First-principles data

| compound | space group | system | functional | remark | result |
|---|---|---|---|---|---|
| reaction Ru(dmbd)(CO)3* → Ru(CH3C(CH)C(CH2)CH3)(CO)3* + H* on Ru(10-15) precovered with 11.8 H per nm² | - | 1.69 nm² cell, dmbd: 2,3-dimethylbutadiene | harmonic transition-state theory on RPBE//rev-vdW-DF2 | may be too fast, as any rise to the separated fragments isn't counted | decadic logarithm of the reactive sticking coefficient at 300 °C in the absence of blocking by the layer -20.1 |
| reaction 1/2 [RhCl(CO)2]2(g) + 1/6 B2H6(g) → Rh(s) + 1/3 BCl3(g) + 2 CO(g) + 1/2 H2(g) | - | - | rev-vdW-DF2 | this method missed its lab check, putting depositions too far uphill | Δ_rG at 200 °C, p_i = 1 bar for every gas -0.37 eV; Δ_rG at 300 °C, p_i = 1 bar for every gas -0.66 eV |
| reaction MoBr4(g) + 3/2 Si2H6(g) → MoSi2(s) + SiBr4(g) + 9/2 H2(g) | - | - | rev-vdW-DF2 | this method missed its lab check, putting depositions too far uphill | ΔE_el for the reaction -4.15 eV; Δ_rG at 200 °C, p_i = 1 bar for every gas -5.41 eV; Δ_rG at 300 °C, p_i = 1 bar for every gas -5.63 eV; Δ_rG at 400 °C, p_i = 1 bar for every gas -5.86 eV |
| otherwise uncovered (10-10) surface of InN | - | reaction H2O(g) + H* → OH* + H2(g) (exchange with a surface group; the molecule's H atom bonds to the surface group's H atom, and the rest of the molecule stays on the surface) at a surface In atom, periodic surface cell, 1.61 nm² | RPBE//r2SCAN+rVV10 | not checked against measurements | activation energy from the adsorbed state 0.81 eV; ΔE_TS with reactants at infinite separation as reference 0.40 eV; reverse activation energy from the adsorbed products 0.48 eV |
| In-Zn-O in the amorphous phase (In:Zn at. ratio 1:1) | - | O atom (bonded to 2 In and 2 Zn; 3.54 Å from the defect) at an O vacancy with one H 2.0 Å away (charge -1; as H on metal; the missing O was bonded to 1 In and 3 Zn; the metals nearest to the vacant site are In at 1.6 Å, Zn at 1.9 Å, Zn at 2.1 Å, Zn at 2.6 Å and Zn at 3.3 Å) | DFT-r2SCAN | not checked against measurements; a learned potential made the glass; it may ionize in a larger cell; metals trap two of the electrons, and in HSE06 such forms are almost never as stable as charge +1; without the cell's charged background, about 0.2 eV higher per unit of positive charge; with the core hole its sign may differ | O 1s binding energy shift without final-state effects, relative to the O average in the defect-free film -0.01 eV; O 1s binding energy shift in the initial-state approximation, relative to the same atom without the defect -0.33 eV |
| amorphous 2:1:3 indium-gallium-zinc oxide | - | O atom (bonded to 2 In and 2 Zn; 2.44 Å from the defect) at an O vacancy with one H 2.6 Å away (charge -1; as H on metal; the missing O was bonded to 3 In and 1 Zn; the metals nearest to the vacant site are In at 1.8 Å, Zn at 2.3 Å, In at 2.3 Å, In at 2.6 Å and Zn at 2.8 Å) | DFT-r2SCAN | not checked against measurements; a learned potential made the glass; it may ionize in a larger cell; metals trap two of the electrons, and in HSE06 such forms are almost never as stable as charge +1; without the cell's charged background, about 0.2 eV higher per unit of positive charge; with the core hole its sign may differ | O 1s binding energy shift without final-state effects, relative to the O average in the defect-free film -0.04 eV; O 1s binding energy shift in the initial-state approximation, relative to the same atom without the defect -0.05 eV |
| aqueous cleavage of the Si-O bond of SiF3-OSiH3 (a cluster model of SiO2) by water (helped by acetic acid) | - | 3 extra explicit H2O, [etchant] = 1 M, associative pathway | r2SCAN-D4/SMD//B3LYP-D4 | this method missed its lab check | Gibbs energy change ΔG for forming the prereaction complex from the separated reactants at 25 °C 20.2 kJ mol⁻¹; G(first intermediate, adduct) − G(separated reactants) at 25 °C 7.8 kJ mol⁻¹; relative free energy of TS2 at 25 °C (Si-O bond formation, separated reactants taken as zero) 22.5 kJ mol⁻¹; Gibbs energy ΔG of the 2nd intermediate (addition complex) relative to the infinitely separated reactants at 25 °C 1.4 kJ mol⁻¹; free energy of the third transition state (2 hydrogen transfers) relative to the isolated reactants at 25 °C 9.4 kJ mol⁻¹; relative Gibbs energy of intermediate 3 (adduct, 25 °C, separated reactants = 0) 16.4 kJ mol⁻¹ |
| a single Bi adatom at an A step (with a square microfacet) of Ag(111) | - | - | transition-state theory on PBEsol with r2SCAN+rVV10's prefactor | the same calculation in r2SCAN+rVV10 missed its lab check on barriers; the prefactor is assumed, and may be tenfold off | push-out rate per path for descending the step at 25 °C 1.4e+10 s⁻¹; push-out rate per path for descending the step at 100 °C 3.5e+10 s⁻¹ |
| one N2 molecule on free-standing graphene with a six-atom hole (one ring) | - | chemisorbed | HSE06-D3(BJ) on r2SCAN+rVV10 geometries | one such state, which may not be the lowest | max. antiparallel local moment (PAW sphere, absolute value) 0.59 μB; largest site-projected magnetic moment, absolute value within its PAW sphere 0.59 μB |
| trigonal V2N | P-31m | vacancy-assisted Cd migration, on the V sublattice, in a pair with one V vacancy | PBEsol on r2SCAN geometries | not checked against measurements; activation energies built on it missed their lab check | E_m (3D) 3.01 eV; highest saddle-point energy for solute jumps, relative to the most stable solute–vacancy pair 1.24 eV |
| cubic AuAl2 | Fm-3m | Pt at the Al position | DFT-r2SCAN | not checked against measurements | heat of solution of platinum (references: bulk Pt and bulk Al) 0.65 eV |
| Ga3AlP4 | P-43m | Re on Al's site, an ordered alloy | DFT-HSE06 | - | minimum Re–P interatomic distance in charge state -1 2.29 Å; off-center distance of the Re dopant, charge state -1 0.11 Å |
| adsorbed MoBr3 on the Si-terminated (110) surface of Mo3Si at a preadsorbed Si coverage of 17.7 atoms nm⁻² | - | cell cross-section 1.35 nm^2 | optB88-vdW//rev-vdW-DF2 | the same calculation in rev-vdW-DF2 missed its lab check on clean surfaces; the surface itself rearranges; an adsorbed state may be short-lived; the search may have missed a lower arrangement of the layer | surface binding energy of the adsorbate, E_b (negative if bound) -4.30 eV; adsorption energy penalty vs. the clean surface (positive = weaker binding) 0.18 eV |
| cubic InP | F-43m | P vacancy at the P core of the perfect 60° dislocation, Burgers vector 1/2⟨110⟩, line along ⟨110⟩, glide plane (111), core structure: glide set, with a 5/7 ring and a single period, one defect per 16.7 Å of line | HSE06 on r2SCAN geometries | the same calculation in r2SCAN missed its lab check in Si; includes the potential of a charged line, which depends on the cell | defect–dislocation binding energy at E_F = E_V + 0.81 eV, positive for attraction 2.18 eV; defect–dislocation binding energy at E_F = E_V + 1.2 eV, positive for attraction 2.14 eV |
| substrate-free HfO2 film 6 cation layers thick, cut parallel to the (-111) plane of the monoclinic P21/c crystal | - | with 2 H2O taken up on each face, doped with 2 N for O and 1 O vacancy per 44 Å² cell, dopants in the second cation layer | PBEsol on r2SCAN+rVV10 geometries | not checked against measurements; sensitive to the arrangement of H | change in vacuum-level discontinuity on dopant incorporation (surface near the dopants minus remote surface) 0.29 eV |
| sphalerite ZnTe | - | Mg at the Zn position, electrically neutral, 1x10^20 defects/cc | PBEsol (partly with r2SCAN force constants) + T-matrix and Boltzmann transport | the same calculation in r2SCAN missed its lab check; the change in the bonds probably reaches beyond the atoms calculated | lattice thermal conductivity suppression (1 − κ_L/κ_L,0) at 300 K 18 %; extra thermal resistivity at T = 300 K 10 m K/kW |